Simulation summary

According to PBE, C2 Nb1 Ta1 in #25 (remark: doubtful: it includes the strain energy of another functional's geometry) has a heat of formation of -0.21 eV per atom.

At the SevenNet-l3i5+D3(BJ) (machine-learned potential) level, Al2 O8 P1 Sb1 in #16 shows a heat of formation of -1.93 eV per atom.